compound; system; theory; remark; C_Q(⁶⁷Zn) [MHz]
low-density a-InGaZnO4 (ρ = 5.24 g/cm³); "Zn atom (bonded to 3 O; 3.58 Å from the defect) at interstitial H (charge -1; as a hydroxyl; nearest metals Ga at 2.5 Å, Ga at 2.7 Å, In at 2.7 Å, Ga at 3.3 Å and Zn at 3.3 Å)"; LAK on r2SCAN geometries; "such values missed their lab check; a learned potential made the glass; metals trap two of the electrons, and in HSE06 such forms are almost never as stable as charge +1; includes a lasting rearrangement of the glass"; 54.8